Calculated properties

When Cu6MoO8 (Pm-3, cubic) is calculated with r2SCAN, the elastic shear modulus is 42 GPa and the Young's modulus of elasticity is 117 GPa.
We ran HSE06 on BiSb2Se4 (Cmcm) and found that its computed band gap E_g is 0.00 eV.
When the N2Zr5 (3 1 1) surface (C2/c, monoclinic) is calculated with r2SCAN, the γ_surf is 2.11 J m-2.
We ran r2SCAN+rVV10 on Li2SnTe4Zn (I-42m, tetragonal) and found that its elastic shear modulus is 13 GPa and its Young's modulus of elasticity is 34 GPa.
When Fe3Pd5 (Cmmm, orthorhombic) is calculated with phonons alone in PBEsol, with the spins held in order, at 300 K, the phonon-limited electron mean free path at room temperature is 68.2 nm and the electron-phonon resistivity ρ_e-ph at room temperature is 2.73 micro-ohm cm.
When mullite-type Al2Bi2Ga2O9 is calculated with Boltzmann equation in r2SCAN+U, the r2SCAN+U coherence fraction κ_C/(κ_P + κ_C) at room temperature is 6.9 %, the κ_L,max/κ_L,min at room temperature from the r²SCAN+U phonon BTE is 1.43, the minimum over directions of the lattice thermal conductivity κ_l at room temperature from Boltzmann transport using r2SCAN with a Hubbard U correction is 5.45 W/(m·K), the mean phonon Γ/ω (r2SCAN+U, 300 K) is 1.6 % and the Tr(κ_ph)/3 at room temperature from the phonon Boltzmann equation at the r2SCAN+U level is 6.51 W/(m·K).
We ran r2SCAN on CuAu-type As2GaIn and found that its E_f is -0.40 eV atom⁻¹.
When Cs2HgI4 (P21/m, monoclinic) is calculated with HSE06, the computed band gap E_g is 2.82 eV.